C10H12Cl2AuN4O2 [P-1] was studied in rVV10, where its formation energy equals -0.2 eV/atom.

Zr4N3 [R3m] (-0.8% biaxial strain in the (0001) plane) was studied in DFT-r2SCAN, where its strain normal to the (0001) plane equals 0.496 %.

Within BEEF-vdW, GeSi5 [P2/c] (+2% biaxial strain in the (001) plane) is found to have a hole mass (harmonic mean over directions) of 0.194 m_e, an energy relative to the unstrained cell of 8.134 meV/atom and a mean in-plane stress, positive in tension of 3.062 GPa.

In4AlP2Sb3 [C2] (+3.6% shear strain between [001] and [010]) was studied in DFT-r2SCAN, where its mean distance to the nearest neighbour equals 2.566 Å, its shortest distance from In to its first shell of neighbours equals 2.568 Å and its longest distance from In to its first shell of neighbours equals 2.833 Å.

Within HISS, CdLa2MnO6 [R3] (R3 order with 71% unlike pairs) is found to have a largest spin moment on one atom of 2.829 μB.

Within DFT-HSE06, GeSnSTe [R3m] is found to have a calculated smallest direct gap of 0.780 eV.

Within DFT-PBEsol, La2Rh4FeSb3 [P-4m2] (on the lattice of La2Rh4FeAs3) is found to have a density of states within about 0.2 eV of the Fermi level of 0.586 states/eV per atom, a spin polarisation near the Fermi level of -7.93 %, a shear modulus (Hill average) of 59.23 GPa, a Young's modulus (Hill average) of 164.1 GPa, an elastic constant C11 of 294.2 GPa and an elastic constant C12 of 177.2 GPa.

BeHgGeSe4 [I-4] was studied in DFT-PBEsol (remark: without LO-TO splitting), where its highest zone-center phonon equals 493 cm-1.

BaSrHf2O6 [R3m] (on the lattice of BaSrTi2O6) was studied in HISS, where its calculated band gap equals 6.3 eV.

Pt3Cu2 [R-3m] (at 10 GPa) was studied in DFT-r2SCAN, where its lattice constant a equals 2.689 Å, its lattice constant c equals 32.15 Å, its density equals 17.63 g/cm³, its mean distance to the nearest neighbour equals 2.593 Å, its shortest distance from Cu to its first shell of neighbours equals 2.590 Å and its longest distance from Cu to its first shell of neighbours equals 2.689 Å.

Within DFT-r2SCAN, Ba2Ag4InGe3 [P-4m2] (on the lattice of Ba2Ag4InSn3) is found to have a calculated band gap of 0.0 eV.

Within DFT-HSE06, Ca8Co [Fm-3m] is found to have a bulk modulus of 18 GPa.